Simulation summary

ωB97M-V//ωB97X-D3(BJ) predicts that gaseous CuCp(C2H4) (name: (cyclopentadienyl)(ethylene)copper) (remark: the ion is at best metastable) has a C 2p weight in the excess-electron MO of the rearranged anion of 76 %, a Cu 3d weight in the excess-electron MO of the rearranged anion of 9 %, an excess-electron MO character beyond the occupied free-atom AO shells in the rearranged anion of 8 % and a square root of the mean-square radius of the rearranged anion's excess-electron orbital of 2.0 Å.

ωB97M-V//ωB97X-D3(BJ) gives gaseous CoEt(CO)3 (name: tricarbonyl(ethyl)cobalt) a C 2p weight in the excess-electron MO of the rearranged anion of 44 %, a Co 3d weight in the excess-electron MO of the rearranged anion of 29 %, an O 2p weight in the excess-electron MO of the rearranged anion of 11 %, a Co 4s weight in the excess-electron MO of the rearranged anion of 5 %, an excess-electron MO character beyond the occupied free-atom AO shells in the rearranged anion of 5 % and a square root of the mean-square radius of the rearranged anion's excess-electron orbital of 1.9 Å.